First-principles data

With r²SCAN+rVV10, we obtain for LuCuZn2Te3Se (R3m) a density of 6.56 g/cm³, a decomposition energy ΔE_d (compound minus competing phases) of 41 meV atom⁻¹ and a cohesive energy E_c of 3.62 eV/atom.